First-principles data

a bilayer of HfSSe (S-Hf-Se from the bottom) on ZrS2 in AbC AcB stacking, sites lettered from the bottom, anions in capitals, strained to a common lattice by rev-vdW-DF2 with spin-orbit coupling (remark: not checked against measurements) => absolute Γ-point VBM position (referenced to the vacuum above) -5.750 eV, fraction of the VBM probability density in layer 1 from the bottom 0.00 %, fraction of the VBM probability density in layer 2 from the bottom 100 %, E_C(M) − E_vac,top -5.426 eV, layer-projected weight of the conduction band minimum (CBM) on layer 1 from the bottom 99 %, layer-projected weight of the conduction band minimum (CBM) on layer 2 from the bottom 1 %
amorphous In-Ga-Zn-O (In:Ga:Zn = 2:3:1), In atom (neighbours O at 2.18, 2.21, 2.23, 2.29 and 2.43 Å; H at 1.72 Å; nearest metal Ga at 3.04 Å; 1.72 Å from the defect) at interstitial H (charge -1; as H on metal; nearest metals In at 1.7 Å, In at 3.0 Å, Ga at 3.1 Å, Ga at 3.3 Å and Ga at 3.6 Å) by HSE06 ΔSCF on r²SCAN geometries (remark: not checked against measurements; a learned potential made the glass; usually not the lowest form at this charge; without the cell's charged background, about 0.2 eV higher per unit of positive charge) => In 3d XPS binding energy shift vs. the mean over In atoms in the defect-free film -0.26 eV
hydroxylated monoclinic HfO2(-111), with 2.3 terminal OH, 2.3 bridging OH and 2.3 H2O per nm², surface O atom (bonded to H and 3 Hf; donating an H bond to O; 1.4 Å below the adsorbate-free surface's top heavy atom) beside reacted hexafluoroacetylacetone (enol) (split into C5HF6O2 (on Hf) and H (on O)), coverage 0.76 per nm² by r²SCAN on r²SCAN+rVV10 geometries (remark: other products may be lower) => Q_Bader of O (ground state) -1.38 e, QTAIM charge of O in the presence of the core hole, including the hole's charge -0.86 e
a (001) superlattice of anatase TiO2 and HfO2, 2 and 1 cation planes in turn, stress-free, space group C2/c, the ideal anatase cell's axes a ≤ b, single domain at 0 K and fixed strain by LDA (remark: the same calculation in r2SCAN+rVV10 missed its lab check) => lowest eigenvalue of ε(0) 18.1, principal static dielectric constant ε_2 (ε_1 ≤ ε_2 ≤ ε_3) 48.5, highest principal value of the static permittivity tensor 55.5